Simulation summary

- InBAlN$_3$ (P3m1): PBEsol theoretical bandgap energy 0.32 eV
- MoSeTe (P$\bar{3}$m1), -2.4% biaxial strain in the (0001) plane: HSE06@PBE theoretical lowest direct bandgap 1.659 eV
- HgZnPI (Pmm2), -2% biaxial strain in the (001) plane: LDA theoretical bandgap energy 1.26 eV
- WVS4 (P-6m2), +1.5% biaxial strain in the (10-10) plane: PBE+D3(BJ) V/N 17.4 Å^3/atom